At the r2SCAN+rVV10 level, monoclinic Li5S4Y (#12) shows a shear modulus of 34 GPa and a Young's modulus of 84 GPa.
At the r2SCAN+rVV10 level, hexagonal NTc2 (#194) shows a shear modulus of 185 GPa and a Young's modulus of 478 GPa.
At the r2SCAN+U level, trigonal Cr2MnO8 (#147) shows a shear modulus of 23 GPa and a Young's modulus of 51 GPa.
At the r2SCAN+rVV10 level, monoclinic Bi4Rb3Tl7 (#12) shows a shear modulus of 9 GPa and a Young's modulus of 24 GPa.
According to r2SCAN, hexagonal Bi2MnZr6 (#189) has a shear modulus of 51 GPa and a Young's modulus of 132 GPa.
At the r2SCAN level, cubic MnTi (#221) (no spin) shows a shear modulus of 59.2 GPa and a Young's modulus of 161 GPa.
According to PBEsol, orthorhombic C2DyMo (#62) has a shear modulus of 115 GPa and a Young's modulus of 293 GPa.
According to r2SCAN+rVV10, antiperovskite Ca3NSb has a shear modulus of 56 GPa and a Young's modulus of 130 GPa.
According to r2SCAN, cubic La2P6Pd21 (#225) has a shear modulus of 39 GPa and a Young's modulus of 108 GPa.
At the r2SCAN level, monoclinic BiInO4 (#14) shows a shear modulus of 67 GPa and a Young's modulus of 175 GPa.
At the r2SCAN level, orthorhombic B4Ta2Zr (#71) shows a shear modulus of 230 GPa and a Young's modulus of 540 GPa.
According to r2SCAN, Sc2(SO4)3 (R-3) has a shear modulus of 25 GPa and a Young's modulus of 61 GPa.